With Stillinger-Weber (force field), we obtain for Zn₃SeTe₂ [Imm2] a softest optical mode frequency at q = 0 (negative if unstable) of 76.57 cm^-1.
With GGA-PBEsol, we obtain for cubic perovskite KNbO₃ (biaxially strained by +1% in the (001) plane) a softest optical mode frequency at q = 0 (negative if unstable) of -241.7 cm^-1.
With PET-OMat-S (machine-learned potential), we obtain for MnFeCu₃Ni₃ [P4̄m2] a softest optical mode frequency at q = 0 (negative if unstable) of 132.6 cm^-1.
With MACE-MPA-0 (machine-learned potential), we obtain for a two-dimensional structure of VTeSe (at the lattice parameters of NbTeSe) a softest optical mode frequency at q = 0 (negative if unstable) of 89.13 cm^-1.
Calculations on LiTaO₃ [R3̄c] with SevenNet-l3i5 (machine-learned potential) yield a softest optical mode frequency at q = 0 (negative if unstable) of -148.4 cm^-1.
Calculations on Ir₂Pd [I4/mmm] with GGA-PBE yield a softest optical mode frequency at q = 0 (negative if unstable) of 118.5 cm^-1.
With MACE-MPA-0 (machine-learned potential), we obtain for Sc₃Mn₃Sn₂ [P6̄m2] a softest optical mode frequency at q = 0 (negative if unstable) of 46.06 cm^-1.
With PET-OMat-S (machine-learned potential), we obtain for IrCoSi2 [Pmc21] a softest optical mode frequency at q = 0 (negative if unstable) of 112.3 cm^-1.